Task: estimate the GW (G₀W₀@r²SCAN) result for BeCu2GeS4 in I-4 (-1.5% biaxial strain in the (001) plane, other dimensions held).
Answer: onset of strong absorption (10 per μm) 2.744 eV, reflectance at 589 nm 24.63 %, refractive index at 589 nm 2.971, extinction coefficient at 589 nm 0.001, refractive index at 193 nm 2.777 and extinction coefficient at 193 nm 1.732

Task: estimate the r²SCAN0 result for chalcopyrite MgSiAs₂ in I-42d, no. 122 ((100) biaxial strain, ε∥ = -4.5%, ε⊥ = 0).
Answer: onset of strong absorption (10 per μm) 3.906 eV, reflectance at 589 nm 23.68 %, refractive index at 589 nm 2.896, extinction coefficient at 589 nm 0.000, refractive index at 193 nm 2.636 and extinction coefficient at 193 nm 2.746

Task: estimate the PBEsol result for Na₂LiSbSe₄ in I-4, no. 82 (with the lattice vectors of Na₂LiPSe₄).
Answer: onset of strong absorption (10 per μm) 1.882 eV, reflectance at 589 nm 33.36 %, refractive index at 589 nm 3.391, extinction coefficient at 589 nm 1.036, refractive index at 193 nm 1.627 and extinction coefficient at 193 nm 1.780

Task: estimate the DD-RSH-CAM result for Sn₃P₄ in P-43m, no. 215 (under biaxial strain of +1.6% in the (111) plane).
Answer: onset of strong absorption (10 per μm) 1.903 eV, reflectance at 589 nm 39.48 %, refractive index at 589 nm 4.232, extinction coefficient at 589 nm 0.773, refractive index at 193 nm 1.368 and extinction coefficient at 193 nm 2.589

Q: What does r2SCAN give for Fr₂TeCl₆ in Fm-3m, no. 225 (under biaxial strain of +0.8% in the (110) plane)?
A: The onset of strong absorption (10 per μm) is 3.197 eV, the reflectance at 589 nm is 12.82 %, the refractive index at 589 nm is 2.115, the extinction coefficient at 589 nm is 0.000, the refractive index at 193 nm is 0.191 and the extinction coefficient at 193 nm is 0.303.

Q: What does PBEsol give for Zn₅HgSe₃Te₃ in P3m1, no. 156 (pressure: 1.5 GPa)?
A: The onset of strong absorption (10 per μm) is 2.514 eV, the reflectance at 589 nm is 28.77 %, the refractive index at 589 nm is 3.290, the extinction coefficient at 589 nm is 0.266, the refractive index at 193 nm is 1.653 and the extinction coefficient at 193 nm is 2.464.

Task: estimate the GW (G₀W₀@HSE06) result for PtC₂O₄ in P2₁/c, no. 14.
Answer: onset of strong absorption (10 per μm) 4.508 eV, reflectance at 589 nm 9.801 %, refractive index at 589 nm 1.911, extinction coefficient at 589 nm 0.000, refractive index at 193 nm 1.639 and extinction coefficient at 193 nm 0.087

In experiments on unstrained HgTe (F-43m), the refractive index is 3.7.
Task: estimate the HSE06 result for HgTe in P3₂21, no. 154 (uniaxial strain ∥ [0001]: -2.4%).
Answer: onset of strong absorption (10 per μm) 2.357 eV, reflectance at 589 nm 35.95 %, refractive index at 589 nm 3.987, extinction coefficient at 589 nm 0.167, refractive index at 193 nm 1.075 and extinction coefficient at 193 nm 1.696

Task: estimate the N12-SX result for AlVO₄ in I4₁/amd, no. 141 (with the lattice vectors of ScVO₄).
Answer: onset of strong absorption (10 per μm) 4.514 eV, reflectance at 589 nm 14.09 %, refractive index at 589 nm 2.202, extinction coefficient at 589 nm 0.000, refractive index at 193 nm 2.429 and extinction coefficient at 193 nm 1.147

Q: What does rev-vdW-DF2 give for PtS2O8 in C2/m?
A: The onset of strong absorption (10 per μm) is 2.379 eV, the reflectance at 589 nm is 20.49 %, the refractive index at 589 nm is 2.646, the extinction coefficient at 589 nm is 0.138, the refractive index at 193 nm is 1.544 and the extinction coefficient at 193 nm is 0.652.

Task: estimate the r²SCAN+D3(BJ) result for Ag2HgSnS2Se2 in Fmm2.
Answer: onset of strong absorption (10 per μm) 1.557 eV, reflectance at 589 nm 25.17 %, refractive index at 589 nm 2.776, refractive index at 193 nm 2.101 and extinction coefficient at 193 nm 1.674

Task: estimate the PBEsol result for M'-LuTaO4 in P2/c (-1.5% biaxial strain in the (010) plane).
Answer: onset of strong absorption (10 per μm) 4.541 eV, reflectance at 589 nm 16.34 %, refractive index at 589 nm 2.357, extinction coefficient at 589 nm 0.000, refractive index at 193 nm 2.412 and extinction coefficient at 193 nm 1.098

Q: What does evGW@r²SCAN give for TlGaCl₆ in C2, no. 5?
A: The onset of strong absorption (10 per μm) is 5.564 eV, the reflectance at 589 nm is 8.699 %, the refractive index at 589 nm is 1.837, the extinction coefficient at 589 nm is 0.000, the refractive index at 193 nm is 2.028 and the extinction coefficient at 193 nm is 0.528.

Task: estimate the r²SCANh result for SrTa2O6 in P4/mmm (+2% biaxial strain in the (001) plane).
Answer: onset of strong absorption (10 per μm) 4.538 eV, reflectance at 589 nm 13.47 %, refractive index at 589 nm 2.160, extinction coefficient at 589 nm 0.000, refractive index at 193 nm 2.243 and extinction coefficient at 193 nm 1.137

In the lab, CaZrO3 (orthorhombic perovskite, Pnma) shows a refractive index of 2.05 (at 589 nm, least principal value).
Task: estimate the TASK result for CaZrO₃ in P4/mbm, no. 127.
Answer: onset of strong absorption (10 per μm) 5.503 eV, reflectance at 589 nm 10.36 %, refractive index at 589 nm 1.949, extinction coefficient at 589 nm 0.000, refractive index at 193 nm 2.528 and extinction coefficient at 193 nm 0.534

Task: estimate the HSE12s result for SbN₉ in R-3, no. 148 (pressure: 0.5 GPa).
Answer: onset of strong absorption (10 per μm) 4.594 eV, reflectance at 589 nm 14.02 %, refractive index at 589 nm 2.197, extinction coefficient at 589 nm 0.000, refractive index at 193 nm 2.055 and extinction coefficient at 193 nm 1.244